Computed values

an O vacancy with added 2 F near the interface of amorphous Al2O3 on amorphous In3GaZn2O8 (6.7 Å into the amorphous In3GaZn2O8 from interface 2) was studied in HSE06 (remark: one site in one model; shallow levels aren't counted), where its thermodynamically stable charge state for all Fermi levels in the gap of amorphous In₃GaZn₂O₈ equals 0.00 e.
near-interface W_In in an a-HfO₂/a-In₃GaZn₂O₈ stack (a-In₃GaZn₂O₈ side of interface 1, d = 6.6 Å) was studied in r2SCAN (remark: one site in one model; shallow levels aren't counted), where its thermodynamically stable charge state for all Fermi levels in the gap of amorphous In₃GaZn₂O₈ equals 3 e.